Simulation summary

formula; space group; system; method; remark; result
Ag3SiTe4; Pmn21; -; DFT-r2SCAN; -; ΔEf -0.1 eV/atom
monoclinic La2NiO6Pt; C2/m; neutral platinum-on-lanthanum antisite defect (Pt_{La}), 30-atom cell; DFT-HSE06; "not the ground state; doubtful"; "calculated widest band gap in the vicinity of the Fermi level 1.789 eV; calculated occupied-unoccupied gap 1.789 eV; cell spin magnetic moment 7 μB"